First-principles data

With r2SCAN+rVV10, we obtain for the Mo monomer on Al(111) with a quarter of the first-layer atoms replaced by Cu (remark: functionals disagree on its spin; the added element's arrangement is assumed) a distance to the nearest Al atom (at the easiest hop's saddle) of 2.51 Å, a height above the clean surface's outermost atom (at the easiest hop's saddle) of 1.81 Å and a magnitude of its Hirshfeld spin moment (at the easiest hop's saddle) of 3.32 μB.